First-principles data

K$_2$La$_2$Zr$_3$SnO$_{12}$ (I4mm) was studied in SevenNet-0 (machine-learned potential) (remark: doubtful: the cell and its end members may not have kept one structure), where its formation energy referenced to the P4/mmm phases of KLaSn$_2$O$_6$ and KLaZr$_2$O$_6$ equals -14.89 meV/atom.